Computed values

| formula | space group | system | method | remark | surface energy [J/m²] |
|---|---|---|---|---|---|
| Y2ZnSn | P21/m | (010) surface, 8.4 Å film | BEEF-vdW | doubtful: it includes the strain energy of another functional's geometry | 1.06 |
| Y3GeC | Cmcm | (100) surface, 3.7 Å film | HSE06 hybrid DFT | doubtful: it includes the strain energy of another functional's geometry | 0.99 |
| ScPdAg | Cmcm | (010) surface, 13.7 Å film | r2SCAN+SOC | - | 1.72 |
| (010) Ga$_{2}$PSb surface | No. 8 | 10.2 Å film | DFT (PBEsol) | - | 0.61 |